Computed values

Calculations on the (010) surface of CsAu2P in Cmcm (7.2 Å film) with HSE06 yield a surface energy per unit area of 0.15 J m-2. Calculations on a (11-20) slab of ordered Cs1.5Rb0.5KSb in P3m1, trigonal (film thickness 12.3 Å) with PBEsol yield a surface energy per unit area of 0.22 J m-2. Calculations on a (100) slab of Co2Ni3Al2 in C2/m, monoclinic (film thickness 3.7 Å) with r2SCAN (remark: doubtful: it includes the strain energy of another functional's geometry) yield a surface energy per unit area of 2.34 J m-2. With r2SCAN, we obtain for the (10-10) surface of Ru5Ni in R32 (8.0 Å film) a surface energy per unit area of 3.35 J m-2. Calculations on the (001) surface of V2W5 in C2/m (20.6 Å film) with HSE06 (remark: doubtful: it includes the strain energy of another functional's geometry) yield a surface energy per unit area of 4.14 J m-2. With r2SCAN, we obtain for a (001) slab of TiMoAl4 in Imma, orthorhombic (film thickness 12.1 Å) a surface energy per unit area of 1.73 J m-2. With r2SCAN, we obtain for a (11-20) slab of ordered Sn0.5Ge0.5Se0.5Te0.5 in R3m, rhombohedral (film thickness 10.5 Å) a surface energy per unit area of 0.31 J m-2. Calculations on a (11-20) slab of NaHS in R3m, rhombohedral (film thickness 6.6 Å) with r2SCAN+D4 yield a surface energy per unit area of 0.35 J m-2. With r2SCAN+rVV10, we obtain for a (001) slab of Mg3PdAu in Cmcm, orthorhombic (film thickness 9.4 Å) (remark: doubtful: it includes the strain energy of another functional's geometry) a surface energy per unit area of 1.15 J m-2. Calculations on a (100) slab of ordered Mg0.4Hg0.2Zn0.4Te in Imm2, orthorhombic (film thickness 4.4 Å) with r2SCAN yield a surface energy per unit area of 0.25 J m-2. With HSE03+SOC, we obtain for a (10-10) slab of Zn3S2Te in P63mc, hexagonal (film thickness 6.8 Å) (remark: doubtful: it includes the strain energy of another functional's geometry) a surface energy per unit area of 0.54 J m-2. With PBEsol, we obtain for a (11-20) slab of Ga4NP3 in P3m1, trigonal (film thickness 3.7 Å) a surface energy per unit area of 0.45 J m-2. Calculations on the (10-10) surface of Sr2Zn6Ga3 in P-62m (20.0 Å film) with HSE06 (remark: doubtful: it includes the strain energy of another functional's geometry) yield a surface energy per unit area of 0.69 J m-2. With PBEsol+SOC, we obtain for a (11-20) slab of Mg2NiO3 in P-3m1, trigonal (film thickness 4.5 Å) (remark: doubtful: it includes the strain energy of another functional's geometry) a surface energy per unit area of 2.08 J m-2. Calculations on a (101) slab of MgHf2Ir3 in P4/mmm, tetragonal (film thickness 9.0 Å) with MS0 (remark: doubtful: it includes the strain energy of another functional's geometry) yield a surface energy per unit area of 2.52 J m-2. Calculations on the (101) surface of BaMn2Ge2 in I4/mmm (3.8 Å film) with HISS (remark: doubtful: it includes the strain energy of another functional's geometry) yield a surface energy per unit area of 0.78 J m-2.